{"compound": "interstitial Ti inside the layer in free-standing monolayer 2H-MoS2", "method": "HSE06", "remark": "the same atoms are lower as another defect; such values missed their lab check", "(+/0) thermodynamic transition level above the valence band edge [eV]": 0.51, "(+/0) thermodynamic transition level below the conduction band edge [eV]": 1.71, "vacuum-aligned ε(+1/0) [eV]": -5.87, "(0/−) thermodynamic transition level above the valence band edge [eV]": 1.72, "(0/−) thermodynamic transition level below the conduction band edge [eV]": 0.51, "vacuum-aligned ε(0/-1) [eV]": -4.66}
{"compound": "rhombohedral YOF", "system": "Zr_Y center", "method": "r²SCAN with HSE06 band edges", "remark": "less sure for a partly filled d or f shell; the carriers may be the host's own; a charge may not be stable; the host's gap may be too narrow; this method missed its lab check", "(0/−) thermodynamic transition level above the valence band edge [eV]": 5.92, "(0/−) thermodynamic transition level below the conduction band edge [eV]": 0.72, "(−/2−) thermodynamic transition level above the valence band edge [eV]": 6.31, "(−/2−) thermodynamic transition level below the conduction band edge [eV]": 0.33}